Simulation summary

Compound, Space group, System, Functional, Calculated E_gap [eV]
IrF₄, #43, at 2.5 GPa, HSE06, 1.73